Q: What does DFT-HSE06 give for Sr substituting for Ca (3-fold site) in Ca5Au2 (space group P-1) (1 in 20)?
A: The substitution energy E_sub is 0.13 eV.

Q: What does DFT-PBEsol give for Cu replacing Ni (next to 4 Fe, 5 Ni and 3 Pt) in monoclinic Fe3Co2Pt3Ni4 (space group Pm) (substituted fraction x = 1/8)?
A: The substitution energy E_sub is 0.24 eV.

Q: What does PET-MAD-S 1.6 (machine-learned potential) give for Hg substituting for Ga (5-fold site) in Ca2CuGa3Al4 (space group C222) (1 in 9)?
A: The substitution energy E_sub is 0.21 eV.

Q: What does DFT (LDA) give for Pt replacing Rh in cubic IrRhZnAl (space group F-43m) (substituted fraction x = 1/8) (remark: doubtful: it includes the strain energy of another functional's geometry)?
A: The substitution energy E_sub is -0.25 eV.

Task: estimate the DFT-r2SCAN result for Rb replacing Ba in cubic Ba2ScRuO6 (space group Fm-3m) (substituted fraction x = 1/6) (remark: not the ground state; doubtful: it includes the strain energy of another functional's geometry).
Answer: substitution energy E_sub 4.41 eV

Q: What does DFT-r2SCAN give for S replacing P in monoclinic ZnGePAs (space group Cc) (substituted fraction x = 1/8) (remark: doubtful)?
A: The substitution energy E_sub is 0.44 eV.

Q: What does DFT-HSE06 give for Bi replacing Te in monoclinic AuCuTeSe3 (space group P2_1/m) (substituted fraction x = 1/8) (remark: doubtful: it includes the strain energy of another functional's geometry)?
A: The substitution energy E_sub is 1.01 eV.

Task: estimate the r2SCAN+D3(BJ) result for Zn replacing Ga (site 1 of 3) in monoclinic GaAlAsSb (space group Cm) (substituted fraction x = 1/9) (remark: doubtful).
Answer: substitution energy E_sub 0.50 eV

Q: What does DFT-PBEsol give for Ge replacing Si in cubic Ra2Si (space group Fm-3m) (substituted fraction x = 1/8)?
A: The substitution energy E_sub is -0.51 eV.

Task: estimate the PET-OMAD-S (machine-learned potential) result for Ge substituting for Al in ScNiAl (space group P31m) (1 in 9).
Answer: substitution energy E_sub -0.64 eV

Task: estimate the DFT-PBEsol result for Fe replacing Co in cubic RhCoAl2 (space group Fm-3m) (substituted fraction x = 1/8).
Answer: substitution energy E_sub 0.25 eV

Q: What does DFT-HSE06 give for Ti replacing Nb in tetragonal NbIr (space group P4/mmm) (substituted fraction x = 1/16)?
A: The substitution energy E_sub is -0.53 eV.